| formula | symmetry | method | result |
|---|---|---|---|
| EuCu₃Mn₄O₁₂ | Im3̄, cubic | r²SCAN+U | absorption of a small sphere in water (400 to 700 nm) 8.0 μm²/μm³; absorption of a small sphere in water (700 to 1350 nm) 2.9 μm²/μm³ |
| Ba₅Co₄MnO₁₄ | P2₁, monoclinic | r²SCAN+U | formation energy -2.11 eV/atom |
| CaNi₂As₂ | P4/nmm, tetragonal | r2SCAN | states at the Fermi level per eV per atom of its element (Ca 3d) 0.28; states at the Fermi level per eV per atom of its element (Ni 3d) 0.73; states at the Fermi level per eV per atom of its element (As 4s) 0.056; states at the Fermi level per eV per atom of its element (As 4p) 0.40 |
| RbSb(SO₄)₂ | R32, rhombohedral | r2SCAN | calculated band gap 4.34 eV |